DFT results

Crystal; Symmetry; Case; Functional; Remark; Result; measured
CaLaAsSe; R3m; (11-20) surface, 10.7 Å film; optB88-vdW; -; conduction band minimum below the vacuum level 3.28 eV; -
Rb2Sn2O3; R-3m; neutral Rb vacancy (site 2 of 2), 28-atom cell, from the pure elements; r2SCAN meta-GGA; -; formation energy 2.93 eV; -
Ni6Zn2C; Fm-3m; (111) surface, 4.2 Å film; r2SCAN+rVV10; -; calculated electronic band gap 0.00 eV; -
RaSr2F6; I4/mmm; neutral Ra vacancy, 36-atom cell; r2SCAN50; -; "calculated widest band gap in the vicinity of the Fermi level 8.026 eV; calculated E_LUMO − E_HOMO 1.929 eV; total spin magnetic moment of the cell 2 μ_B; maximum local spin moment 0.456 μ_B"; -
tetragonal thallium gallium diselenide (TlGaSe₂); No. 140; -; r2SCAN+rVV10; -; calculated electronic band gap 0.75 eV; TlGaSe2 (monoclinic, C2/c): band gap 1.95 eV (indirect)
hexagonal TaTi₆SiC₄; No. 187; -; DFT-LDA; -; density of states within about 0.4 eV of the Fermi energy 0.467 states/eV per atom; -
monoclinic ordered In₀.₈Al₀.₂P₀.₈Sb₀.₂; No. 8; neutral native aluminum interstitial (Alᵢ), 30-site supercell, all Δμ = 0 relative to the elemental phases; PBEsol+D3(BJ); doubtful: it includes the strain energy of another functional's geometry; formation energy 1.78 eV; -
trigonal Zr₂S₃; No. 163; neutral sulfur vacancy defect (VS), 40-atom simulation cell; MS0; -; density of states within about 0.4 eV of the Fermi energy 0.435 states/eV per atom; -
monoclinic IrMgLi₂O₄; No. 10; neutral lithium vacancy defect (VLi) (site 2 of 2), 32-atom simulation cell; r2SCAN meta-GGA; -; "average displacement of first-nearest-neighbor atoms away from the defect site 0.057 Å; largest displacement of a host atom 0.112 Å"; -
monoclinic In₆P₂As₃Sb; No. 10; neutral arsenic vacancy defect (VAs) (site 1 of 2), 24-site supercell, all Δμ = 0 relative to the elemental phases; TPSS; doubtful: it includes the strain energy of another functional's geometry; formation energy 0.69 eV; -
YNi4ZnSn2; R-3m; (11-20) surface, 6.3 Å film; r2SCAN meta-GGA; -; E_surf 1.39 J/m2; -
rhombohedral In₅N₃As₂; No. 166; phosphorus on the nitrogen site (PN) (site 1 of 2), 16.7% P-doped; GGA-PBEsol; -; density of states within about 0.4 eV of the Fermi energy 0.291 states/eV per atom; -
monoclinic SnAg₂Se₃; No. 8; neutral selenium vacancy defect (VSe) (next to 2 Ag and 2 Sn), 36-site supercell, all Δμ = 0 relative to the elemental phases; HSE06 hybrid DFT; -; formation energy 1.89 eV; -
tetragonal PdTiZr; No. 123; (101)-oriented surface, 12.2 Å thick film; r2SCAN+D3(BJ)-ATM; -; work function φ 3.19 eV; -
tetragonal Ga₃CuIr₄; No. 139; -; PET-OMat-S (machine-learned potential); -; "isotropic shear modulus μ (Hill approximation) 87.11 GPa; Hill-averaged Young's modulus 230.8 GPa; C11 341.7 GPa; C12 147.4 GPa; C13 169.1 GPa; C33 319.6 GPa"; -
tetragonal Al₂Cu₂Ag; No. 127; -; PET-MAD-S 1.6 (machine-learned potential); -; "C44 61.79 GPa; ν (Hill average) 0.338; polycrystalline longitudinal sound velocity 4.827 km s⁻¹; vt (polycrystal) 2.387 km s⁻¹; θD^el 329.6 K"; -
In2CoNiSb2; R3m; (11-20) surface, 6.5 Å film; GGA-PBEsol; -; density of states within about 0.2 eV of the Fermi energy 0.752 states/eV per atom; -
orthorhombic AgRbH₂Br₄; No. 23; (010)-oriented surface, 8.1 Å thick film; DFT-LDA; doubtful: it includes the strain energy of another functional's geometry; E_surf 0.21 J/m2; -
trigonal PtMnBaO₆; No. 149; (112̄0)-oriented surface, 10.2 Å thick film; BLYP; -; maximum local spin moment 2.273 μ_B; -
Ga4NPAs2; Pmm2; Si substituting for P, 1 in 4; GGA-PBEsol; -; substitution energy E_sub 1.45 eV; -
hexagonal Al₃AgY₃Ge₂; No. 189; (101̄0)-oriented surface, 12.1 Å thick film; r2SCAN meta-GGA; -; E_surf 1.12 J/m2; -
tetragonal ruthenium monosulfide (RuS); No. 129; two-dimensional structure, 4-layer slab; r2SCAN+rVV10+SOC; -; cleavage energy Ecl 0.49 J/m2; -
monoclinic FeSc₃Si₃; No. 12; hafnium on the scandium site (HfSc) (10-fold site), 1/18 substitution; r2SCAN+SOC; doubtful: it includes the strain energy of another functional's geometry; substitution energy E_sub -0.05 eV; -
hexagonal Sn₂In₃CoCa₃; No. 189; neutral calcium vacancy defect (VCa), 27-atom simulation cell; r2SCAN meta-GGA; -; density of states within about 0.4 eV of the Fermi energy 0.549 states/eV per atom; -
ScGaN2; R-3m; -; r2SCAN meta-GGA; -; "a 3.119 Å; length of lattice vector c 14.87 Å"; -
hexagonal CuNiSr₂Sb₂; No. 187; cobalt on the nickel site (CoNi), 1/4 substitution; AM05; doubtful; density of states within about 0.4 eV of the Fermi energy 0.504 states/eV per atom; -
orthorhombic InScYN₃; No. 59; germanium on the indium site (GeIn), 1/8 substitution; r2SCAN meta-GGA; -; substitution energy E_sub 1.87 eV; -
tetragonal ScSrSb; No. 129; (100)-oriented surface, 11.3 Å thick film; WC; -; density of states within about 0.2 eV of the Fermi energy 1.147 states/eV per atom; -
rocksalt indium(III) nitride; No. 225; niobium on the indium site (NbIn), 1/16 substitution; GGA-PBEsol; -; calculated E_LUMO − E_HOMO 0.000 eV; -
hexagonal SnZrScC; No. 187; -; r2SCAN meta-GGA; -; formation energy per atom -0.88 eV atom⁻¹; -
Pt2Sn3; R-3c; (11-20) surface, 10.2 Å film; DFT-LDA; -; work function φ 4.26 eV; -
cubic Co₄MnY; No. 216; -; r2SCAN meta-GGA; -; a 6.941 Å; -